First-principles data

With HSE06+D3(BJ), we obtain for GeS$_{2}$ (P3$_{1}$21) a calculated minimum direct band gap of 3.063 eV.
With HSE06, we obtain for Sn$_{5}$S$_{3}$SeTe (R3m) a calculated minimum direct band gap of 0.354 eV.
Calculations on Cd$_{5}$S$_{3}$Se$_{2}$ (Immm) (+0.75% shear, axes [001] and [100]) with HSE06 yield a calculated minimum direct band gap of 0.902 eV, a total energy per atom referenced to zero strain of 0.144 meV per atom and a σ$_{shear}$ of 0.286 GPa.
Calculations on Cd4MgPbSe4Te2 (Pmm2) (at 3 GPa) with HSE06 yield a calculated minimum direct band gap of 1.895 eV.
Calculations on In$_{2}$Ga$_{3}$As$_{2}$Sb$_{3}$ (Imm2) with HSE06 yield a calculated minimum direct band gap of 0.304 eV.
With GLLB-SC, we obtain for InGa$_{7}$Se$_{5}$S$_{3}$ (P3m1) (pressure: 3 GPa) a calculated minimum direct band gap of 1.810 eV.
Calculations on C4H10N4Se2 (P-1) (at 4 GPa) with r2SCAN+D3(BJ)-ATM yield a calculated minimum direct band gap of 3.034 eV.
Calculations on Ba$_{4}$PbO$_{5}$ (I4) (at the lattice parameters of Sr$_{4}$PbO$_{5}$) with PBEsol yield a calculated minimum direct band gap of 2.017 eV.
Calculations on Ca$_{2}$SnO$_{4}$ (Fddd) (at the lattice parameters of Sr$_{2}$SnO$_{4}$) with LDA yield a calculated minimum direct band gap of 2.181 eV. In the lab, unstrained Ca2SnO4 (Pbam) shows a band gap of 5.05 eV.
With HSE12s, we obtain for In$_{2}$Ga$_{3}$Al$_{3}$As$_{8}$ (P3m1) (40% unlike-species pairs, P3m1 ordering) a calculated minimum direct band gap of 1.062 eV.
Calculations on C$_{7}$H$_{9}$NO$_{2}$S (P1) (pressure: 2 GPa) with HSE06+D3 yield a calculated minimum direct band gap of 5.005 eV.
With evGW0@r2SCAN, we obtain for MgAl$_{2}$SnO$_{6}$ (P$\bar{3}$m1) a calculated minimum direct band gap of 2.973 eV and a median optical transition energy of 13.89 eV.
Calculations on PbZn$_{3}$Se$_{3}$Te (Imm2) with GW (G₀W₀@r2SCAN) yield a calculated minimum direct band gap of 1.919 eV.
Calculations on spinel ZnGa$_{2}$O$_{4}$ (Fd$\bar{3}$m) with vdW-DF3-opt1 yield a calculated minimum direct band gap of 2.628 eV.
With PBE0-1/3, we obtain for SnC$_{2}$N$_{2}$Se$_{2}$ (P$\bar{1}$) a calculated minimum direct band gap of 4.149 eV.
Calculations on C$_{2}$H$_{4}$N$_{4}$ (P2$_{1}$/c) with rVV10 yield a calculated minimum direct band gap of 4.483 eV.
Calculations on Ga3AlTeSe3 (P3m1) (at 3 GPa) with LDA yield a calculated minimum direct band gap of 0.518 eV.
With HSE06@PBE, we obtain for AgTlGeF$_{6}$ (F$\bar{4}$3m) (at the lattice parameters of NaTlGeF$_{6}$) a calculated minimum direct band gap of 4.920 eV.
Calculations on YbPo (Fm$\bar{3}$m) with optB88-vdW (remark: 4f levels left out) yield a calculated minimum direct band gap of 1.605 eV.
With r2SCAN+rVV10, we obtain for Hf2TiS2Se4 (P-3m1) (remark: doubtful: the gap is so narrow that the bands may be crossed or inverted) a calculated minimum direct band gap of 0.061 eV.
With AM05, we obtain for NaBaZnBi (F$\bar{4}$3m) (at the lattice parameters of NaBaHgBi) a calculated minimum direct band gap of 0.661 eV.
Calculations on Be2SSe (I-42d) (-3% biaxial strain in the (100) plane, other dimensions held) with DD-RSH-CAM yield a calculated minimum direct band gap of 3.812 eV.
With evGW0@PBEsol, we obtain for CO2 (Cmce) a calculated minimum direct band gap of 11.58 eV.
With LDA, we obtain for GeSiO$_{4}$ (F$\bar{4}$3m) a calculated minimum direct band gap of 4.308 eV.
With LAK, we obtain for Sr$_{4}$SbAsBr$_{2}$ (P2$_{1}$/m) a calculated minimum direct band gap of 1.424 eV.
Calculations on Na$_{2}$CdCl$_{4}$ (C2/m) with HSE06 yield a calculated minimum direct band gap of 5.208 eV.
With HSE06, we obtain for AlPS2Se2 (P1) a calculated minimum direct band gap of 3.153 eV, a direction-averaged hole mass m$_{h}$ (harmonic mean) of 0.959 m0, a Voigt–Reuss–Hill shear modulus of 15.47 GPa, an E$_{Hill}$ of 37.62 GPa, a Poisson's ratio (Voigt–Reuss–Hill average) of 0.216 and a longitudinal wave velocity of the polycrystalline aggregate of 3.722 km s⁻¹.
With HSE06, we obtain for AlInS$_{2}$ (R3m) (at the lattice parameters of ScInS$_{2}$) (remark: doubtful: a control may not isolate what it is meant to, or may not be quite as described) a calculated minimum direct band gap of 2.079 eV.
Calculations on Ge4SeTe3 (Pmc21) (+1.5% biaxial strain in the (001) plane) with HSE06 yield a calculated minimum direct band gap of 0.837 eV.
Calculations on C$_{6}$Cl$_{4}$O$_{2}$ (P2$_{1}$/c) (pressure: 1.5 GPa) with r2SCAN+rVV10 yield a calculated minimum direct band gap of 1.457 eV.
With HSE06, we obtain for MgPb4SSe4 (I4/m) a calculated minimum direct band gap of 1.509 eV and a direction-averaged hole mass m$_{h}$ (harmonic mean) of 0.213 m0.
Calculations on RbZnAs (P6$_{3}$/mmc) with vdW-DF3-opt2 (remark: doubtful: the gap is so narrow that the bands may be crossed or inverted) yield a calculated minimum direct band gap of 0.049 eV.